Computed values

Zr2VWCo2Si4 (No. 21) by DFT-PBEsol => formation energy referenced to the I-4m2 phases of ZrWCoSi2 and ZrVCoSi2 2.235 meV atom⁻¹, Hill-averaged Poisson ratio 0.364, aggregate compressional wave velocity VP 5.889 km/s, vt (polycrystal) 2.722 km/s, Debye temperature ΘD from the average sound velocity 373.2 K